DFT results

We ran DFT-r2SCAN on CaAlGe2 in P-3m1 and found that its magnitude of the Al quadrupole coupling constant is 1.95 MHz and its highest pure quadrupole resonance frequency of aluminum is 0.584 MHz. When Ti2Pd5Cu in I4/mmm is calculated with DFT-r2SCAN, the magnetic moment per atom is 0.00 μB/atom. When Ni6RhPt3 in P21/m is calculated with DFT-r2SCAN, the calculated VBM–CBM gap is 0.00 eV. We ran DFT-r2SCAN on ScTiSbO6 in P-31c and found that its mean Bader charge on scandium atoms is 2.21 e, its mean Bader charge on titanium atoms is 2.36 e, its mean Bader charge on antimony atoms is 3.07 e and its mean Bader charge on oxygen atoms is -1.27 e. When TiS in P-6m2 is calculated with DFT-HSE06, the calculated VBM–CBM gap is 0.00 eV. We ran DFT-r2SCAN on La6N3SeS2 in C2/m and found that its elastic stiffness C46 is -13.4 GPa. We ran DFT-r2SCAN on FrTa(PO4)2 in C2/m and found that its energy separation between the two highest valence bands is 0.08 eV. When YbNiGe2 in Immm is calculated with DFT-r2SCAN, the DOS at the Fermi level is 0.62 per eV per atom. When In5Al in I4/mcm is calculated with DFT-r2SCAN, the reflectivity at 450 nm is 88 %, the reflectivity at 550 nm is 87 %, the reflectivity at 633 nm is 86 % and the reflectivity at 650 nm is 87 %. When Tl2Mg(SeO3)2 in R-3m is calculated with DFT-r2SCAN, the calculated minimum direct energy gap is 3.61 eV and the calculated band-gap energy (incl. SOC) is 2.97 eV. When Na3La2PaSe6 in C2/m is calculated with DFT-HSE06, the calculated VBM–CBM gap is 0.00 eV. We ran DFT-r2SCAN on Na5PuO4 in C2/m and found that its me*[010] is 0.31 m_e, its electron effective mass at 8° from c* is 1.2 m_e and its effective mass mn* for electrons 8° away from the a axis is 1.7 m_e. When ordered MgSe0.5S0.5 in R-3m is calculated with DFT-r2SCAN, the energy separation between the two highest valence bands is 0.00 eV. When YbIn2Se4 in Cccm is calculated with r2SCAN+rVV10, the ΔEf is -1.10 eV atom⁻¹. We ran DFT-r2SCAN on SrCuAuSi2 in I-4m2 and found that its wavelength of the reflectance dip is 480 nm and its reflectivity at the bottom of the spectral dip is 37 %. We ran DFT-r2SCAN on LaYAl2 in Amm2 and found that its ρ × λ (worst axis) is 33.3 ×10⁻¹⁶ Ω m² and its current spin polarisation P is 0.0 %.